{"compound": "AuCo2Sc4", "system": "slab model of the (0001) surface, thickness ≈ 14 Å, indices referred to the ordered cell, Zr substituted for the outermost Sc", "method": "PBEsol", "vacuum work function [eV]": 2.82}
{"compound": "Zn2BaSb2 (100) surface", "space_group": "P4/nmm", "system": "thickness t = 10.1 Å", "method": "r2SCAN+SOC", "vacuum work function [eV]": 3.57}
{"compound": "InCuNi2 (100) surface", "space_group": "I-4m2", "system": "thickness t = 9.3 Å", "method": "LDA", "vacuum work function [eV]": 4.74}
{"compound": "AlCuPtMn", "system": "slab model of the (110) surface, about 11 Å thick, with gallium in place of the outermost aluminum", "method": "HSE06", "vacuum work function [eV]": 4.53}
{"compound": "Au (gold)", "space_group": "R-3m", "system": "(0001)-oriented surface, thickness t = 14.3 Å", "method": "r2SCAN+SOC", "vacuum work function [eV]": 5.22, "observed": "Au (phase not stated): work function 5.1 eV (clean surface in vacuum)"}
{"compound": "Bi2Pd4Ca3 (110) surface", "space_group": "C2/m", "system": "thickness t = 8.4 Å", "method": "r2SCAN", "vacuum work function [eV]": 3.56}
{"compound": "Pd2Pt8Rh (001) surface", "space_group": "C2/m", "system": "thickness t = 17.8 Å", "method": "HSE06", "vacuum work function [eV]": 5.08}
{"compound": "BiSb3SeTe5", "system": "substitutional lead on the antimony site (site 2 of 3) in a sheet, 1/6 substitution", "method": "r2SCAN", "remark": "doubtful", "vacuum work function [eV]": 5.23}